Simulation summary

Q: What does rev-vdW-DF2 give for MoO2F* dissociation to MoO2* + F* on C/Mo(110) with 7.1 C atoms/nm² (1.12 nm² cell) (remark: this method missed its lab check on clean surfaces' barriers; the layer has a lower arrangement that the search missed; the barrier may be too high, as the path starts above the reactants' lowest state; the surface itself rearranges; the search may have missed a lower arrangement of the layer; may include a further rebuilding of the surface; DFT didn't follow the whole path)?
A: The ΔE_a,app (covered − clean), with gas-phase reference states is -0.56 eV.

Q: What does RPBE//rev-vdW-DF2 give for the reaction Ru(cymene)(tmm)* + O* → Ru(cymene)* + CH2C(CH2)CH2O* on Ru(0001) precovered with 7.5 O per nm² (1.59 nm² cell, cymene: p-cymene, tmm: trimethylenemethane) (remark: the clean surface's value is doubtful; only an estimate, as no saddle converged; the clean surface's cell may differ in width)?
A: The ΔE_a,app (covered − clean), with gas-phase reference states is 0.99 eV.